Simulation summary

* rock salt ScSb: PBEsol + Boltzmann transport with electron-phonon scattering (remark: the same calculation in r2SCAN missed its lab check; without dispersion, so weakly bound layers or chains may lie too far apart) ρph(295 K) 14.9 uOhm cm, phonon-limited electron mean free path at 295 K, calculated as ρλ divided by the phonon-limited resistivity 24.7 nm
* CrB-type YSi: r2SCAN with spin–orbit coupling + Boltzmann transport (remark: the same calculation in r2SCAN missed its lab check) phonon-limited electrical resistivity along a at 295 K 71.4 uOhm cm, electron-phonon resistivity at 295 K along [010] 37.0 uOhm cm, ρph along the c axis at 295 K 11.7 uOhm cm, direction-averaged phonon-limited resistivity at 295 K 23.8 uOhm cm
* OsAl [Pm-3m]: PBEsol + Boltzmann transport with electron-phonon scattering (remark: the same calculation in r2SCAN missed its lab check) ρph(295 K) 6.19 uOhm cm, phonon-limited electron mean free path at 295 K, calculated as ρλ divided by the phonon-limited resistivity 8.91 nm
* B19 MoPt, c > a > b: r2SCAN + Boltzmann transport with electron-phonon scattering (remark: this method missed its lab check) phonon-limited electrical resistivity along a at 295 K 15.8 uOhm cm, electron-phonon resistivity at 295 K along [010] 13.8 uOhm cm, ρph along the c axis at 295 K 32.3 uOhm cm, resistivity due to phonon scattering at T = 295 K (1/σ_avg, with σ averaged over directions) 18.0 uOhm cm, phonon-limited electron mean free path at 295 K, calculated as ρλ divided by the phonon-limited resistivity 5.55 nm
* Zr2SnC MAX phase [P63/mmc]: r2SCAN + Boltzmann transport with electron-phonon scattering (remark: this method missed its lab check) phonon-limited electrical resistivity along a at 295 K 14.4 uOhm cm, ρph along the c axis at 295 K 29.7 uOhm cm, resistivity due to phonon scattering at T = 295 K (1/σ_avg, with σ averaged over directions) 17.4 uOhm cm, phonon-limited electron mean free path at 295 K, calculated as ρλ divided by the phonon-limited resistivity 8.39 nm
* gamma-TiCu: PBEsol + Boltzmann transport (remark: the same calculation in r2SCAN missed its lab check) phonon-limited electrical resistivity along a at 295 K 14.9 uOhm cm, ρph along the c axis at 295 K 19.7 uOhm cm, direction-averaged phonon-limited resistivity at 295 K 16.2 uOhm cm
* ZrCu2Zn [Fm-3m]: RPBE + Boltzmann transport with electron-phonon scattering (remark: the same calculation in r2SCAN missed its lab check) ρph(295 K) 21.9 uOhm cm, phonon-limited electron mean free path at 295 K, calculated as ρλ divided by the phonon-limited resistivity 7.10 nm
* half-Heusler YAuPb: RPBE + Boltzmann transport with electron-phonon scattering (remark: the same calculation in r2SCAN missed its lab check; it has a gap, or nearly one, in some functional, so may be no metal; may not be converged) ρph(295 K) 163 uOhm cm, phonon-limited electron mean free path at 295 K, calculated as ρλ divided by the phonon-limited resistivity 20.7 nm
* 4H hexagonal Ag: RPBE + Boltzmann transport phonon-limited electrical resistivity along a at 295 K 2.36 uOhm cm, ρph along the c axis at 295 K 2.30 uOhm cm, direction-averaged phonon-limited resistivity at 295 K 2.34 uOhm cm
* h-HfRuP: RPBE + Boltzmann transport (remark: the same calculation in r2SCAN missed its lab check; the phonons aren't converged; the lattice has imaginary phonons at 295 K in one or more functionals; the mean free path is too short for Boltzmann transport to be reliable) phonon-limited electrical resistivity along a at 295 K 662 uOhm cm, ρph along the c axis at 295 K 115 uOhm cm, direction-averaged phonon-limited resistivity at 295 K 256 uOhm cm
* YAu2Si2 [I4/mmm]: PBEsol + Boltzmann transport (remark: the same calculation in r2SCAN missed its lab check) phonon-limited electrical resistivity along a at 295 K 17.3 uOhm cm, ρph along the c axis at 295 K 15.5 uOhm cm, direction-averaged phonon-limited resistivity at 295 K 16.7 uOhm cm
* hexagonal ReB2: PBEsol + Boltzmann transport (remark: the same calculation in r2SCAN missed its lab check) phonon-limited electrical resistivity along a at 295 K 11.7 uOhm cm, ρph along the c axis at 295 K 2.73 uOhm cm, direction-averaged phonon-limited resistivity at 295 K 5.59 uOhm cm
* Hf2Ag [I4/mmm]: RPBE + Boltzmann transport with electron-phonon scattering (remark: the same calculation in r2SCAN missed its lab check) phonon-limited electrical resistivity along a at 295 K 20.7 uOhm cm, ρph along the c axis at 295 K 19.5 uOhm cm, resistivity due to phonon scattering at T = 295 K (1/σ_avg, with σ averaged over directions) 20.3 uOhm cm, phonon-limited electron mean free path at 295 K, calculated as ρλ divided by the phonon-limited resistivity 10.2 nm
* CaF2-type PtGa2: RPBE + Boltzmann transport (remark: the same calculation in r2SCAN missed its lab check) ρph(295 K) 13.7 uOhm cm, ρph(373 K) 17.5 uOhm cm, ρph(673 K) 31.7 uOhm cm
* hexagonal MgB2: r2SCAN + Boltzmann transport (remark: this method missed its lab check) phonon-limited electrical resistivity along a at 295 K 6.38 uOhm cm, ρph along the c axis at 295 K 6.01 uOhm cm, direction-averaged phonon-limited resistivity at 295 K 6.25 uOhm cm
* AgCdSb [F-43m]: PBEsol + Boltzmann transport with electron-phonon scattering (remark: the same calculation in r2SCAN missed its lab check; without dispersion, so weakly bound layers or chains may lie too far apart) ρph(295 K) 25.0 uOhm cm, phonon-limited electron mean free path at 295 K, calculated as ρλ divided by the phonon-limited resistivity 6.36 nm